Computed values

We ran ωB97M-V//r2SCAN+rVV10 on the reaction Mg(C5H5)2(g) → MgC5H5* + C5H5* (dissociative adsorption; MgC5H5 goes to the In atom and C5H5 to the P atom) at two top atoms that face each other across a trough (bare In and bare P) on clean (110) surface of InP (1.47 nm² cell) (remark: not checked against measurements) and found that its adsorption energy before reaction (negative if bound) is -1.16 eV and its reaction energy (from the separated reactants to the product) is 0.32 eV.